## NbSe2Cl2, free-standing 2D crystal, -1% uniaxial strain in its plane, at right angles to a shortest lattice vector
DFT (r2SCAN) results
electron effective mass: 1.28 m0